Simulation summary

CoSi<sub>2</sub>(111) (bare, Si-Co-Si termination), surface Co atom (bonded to 7 Si, and to B of the adsorbate; 0.5 Å below the adsorbate-free surface's top heavy atom) beside reacted BCl3 (split into BCl2 (on Co and Si) and Cl (on Co and Si)), coverage 0.91 per nm² by r²SCAN+rVV10 (remark: other products may be lower) => shortest bond length Co-Si 2.21 Å, longest bond length Co-Si 2.41 Å, bond length Co-B (to the adsorbate) 1.94 Å